With r²SCAN+rVV10, we obtain for RbLiUTe3 (rubidium lithium uranium telluride) (space group Cmcm) a net moment of 0.00 μB per atom.